Calculated properties

r2SCAN meta-GGA predicts that Y$_{Si}$ in zinc-blende SiGe (an ordered alloy, net spin 1 μB at charge 0 and 0 μB at charge -1) (remark: such energies were too low in their lab check) has a vertical emission energy if radiative (electron capture at charge 0) of 0.38 eV, a vertical photoionization energy (electron release from charge -1) of 0.72 eV, a vertical emission energy if radiative (hole capture at charge -1) of 0.06 eV and a vertical photoionization energy (hole release from charge 0) of 0.39 eV.
r2SCAN meta-GGA predicts that Li on Hf's site in monoclinic HfO2 in P21/c (net spin 1 μB at charge -2 and 0 μB at charge -3) (remark: one charge is never the lowest (negative U); such energies were too low in their lab check) has a vertical emission energy if radiative (electron capture at charge -2) of 2.69 eV.
HSE06 hybrid DFT gives Mn on Si's site in 4H-SiC in P63mc (on the hexagonal site of Si, net spin 4 μB at charge -1 and 5 μB at charge -2) (remark: such energies were too low in their lab check) a vertical emission energy if radiative (electron capture at charge -1) of 0.68 eV, a vertical photoionization energy (electron release from charge -2) of 1.39 eV, a vertical emission energy if radiative (hole capture at charge -2) of 1.75 eV and a vertical photoionization energy (hole release from charge -1) of 2.46 eV.
r2SCAN meta-GGA gives a H$_{i}$-As$_{Si}$ pair in α-quartz SiO$_{2}$ (net spin 1 μB at charge +1 and 0 μB at charge 0, in a metastable form at charge +1) (remark: it has rearranged away from the named sites; one charge is never the lowest (negative U); such energies were too low in their lab check) a vertical emission energy if radiative (electron capture at charge +1) of 4.58 eV and a vertical photoionization energy (hole release from charge +1) of 2.03 eV.
DD-r2SCAN gives a Va$_{N}$-Li$_{Ga}$ pair in hexagonal GaN (net spin 1 μB at charge 0 and 0 μB at charge -1, in a metastable form at charge -1) (remark: one charge is never the lowest (negative U); such values missed their lab check) a vertical emission energy if radiative (electron capture at charge 0) of 1.15 eV, a vertical photoionization energy (electron release from charge -1) of 3.11 eV, a vertical emission energy if radiative (hole capture at charge -1) of 0.58 eV and a vertical photoionization energy (hole release from charge 0) of 2.55 eV.
DD-r2SCAN gives a Va$_{Si}$-Ge$_{Si}$ pair in diamond cubic Si in Fd$\bar{3}$m, no. 227 (net spin 0 μB at charge 0 and 1 μB at charge -1, in a metastable form at charge -1) (remark: the spin is unsure; a lower electronic state was found; such values missed their lab check) a vertical emission energy if radiative (electron capture at charge 0) of 0.27 eV, a vertical photoionization energy (electron release from charge -1) of 0.63 eV, a vertical emission energy if radiative (hole capture at charge -1) of 0.52 eV and a vertical photoionization energy (hole release from charge 0) of 0.87 eV.
HSE06 hybrid DFT gives Re$_{Si}$ in β-Si$_{3}$N$_{4}$ (net spin 1 μB at charge -4 and 2 μB at charge -5, in a metastable form at charge -4) (remark: one charge is never the lowest (negative U); a lower electronic state was found; an unsure charge correction; such energies were too low in their lab check) a vertical emission energy if radiative (electron capture at charge -4) of 0.69 eV, a vertical photoionization energy (electron release from charge -5) of 1.99 eV, a vertical emission energy if radiative (hole capture at charge -5) of 3.78 eV and a vertical photoionization energy (hole release from charge -4) of 5.07 eV.
DD-r2SCAN predicts that As$_{Ga}$ in ZB GaAs (net spin 0 μB at charge +2 and 1 μB at charge +1) (remark: such values missed their lab check) has a vertical emission energy if radiative (electron capture at charge +2) of 0.77 eV, a vertical photoionization energy (electron release from charge +1) of 1.09 eV, a vertical emission energy if radiative (hole capture at charge +1) of 0.26 eV and a vertical photoionization energy (hole release from charge +2) of 0.58 eV.
HISS gives C$_{O}$ in beta-Ga$_{2}$O$_{3}$ (on the O site with 3 Ga neighbours at a mean 1.87 Å, net spin 1 μB at charge +1 and 0 μB at charge 0) (remark: one charge is never the lowest (negative U); the host also self-traps holes; such values missed their lab check) a vertical emission energy if radiative (hole capture at charge 0) of 1.11 eV and a vertical photoionization energy (hole release from charge +1) of 4.24 eV.
HSE06 hybrid DFT predicts that Cr$_{In}$ in bixbyite In$_{2}$O$_{3}$ (on the In site with 6 O neighbours at a mean 2.19 Å, net spin 2 μB at charge +1 and 3 μB at charge 0, in a metastable form at charge 0) (remark: the host also self-traps holes; such energies were too low in their lab check) has a vertical emission energy if radiative (hole capture at charge 0) of 0.51 eV.
DD-r2SCAN gives Mn$_{Ge}$ in diamond-cubic Ge (net spin 3 μB at charge 0 and 4 μB at charge -1) (remark: may be a broken-symmetry spin state; depends on the cell's size; such values missed their lab check) a vertical emission energy if radiative (electron capture at charge 0) of 0.44 eV, a vertical photoionization energy (electron release from charge -1) of 0.52 eV, a vertical emission energy if radiative (hole capture at charge -1) of 0.19 eV and a vertical photoionization energy (hole release from charge 0) of 0.26 eV.
DD-r2SCAN gives O on P's site next to Zn on Ga's site in zinc-blende GaP in F-43m (net spin 0 μB at charge 0 and 1 μB at charge -1) (remark: one charge is never the lowest (negative U); such values missed their lab check) a vertical emission energy if radiative (electron capture at charge 0) of 0.21 eV, a vertical photoionization energy (electron release from charge -1) of 1.13 eV, a vertical emission energy if radiative (hole capture at charge -1) of 1.23 eV and a vertical photoionization energy (hole release from charge 0) of 2.14 eV.